With DFT-r2SCAN, we obtain for K3BN2 [P2_1/c] a net magnetic moment of 0.00 μB/atom.
Calculations on Cd15MnSi16N32 [P1] with DFT-r2SCAN (remark: the magnetic order is undecided) yield a net magnetic moment of 0.08 μB/atom.
Calculations on CuCd2GaTe4 [I-42m] with the study of doping limits (r2SCAN+rVV10, against HSE06's band edges) yield a n-type doping limit below the conduction-band bottom of 0.51 eV, a p-type doping limit above the valence-band top of 0.19 eV and a higher doping limit of 0.51 eV.
Calculations on the (001) surface plane of MgRuSb [P4/nmm] with r2SCAN+rVV10 yield a surface energy of 0.80 J/m2.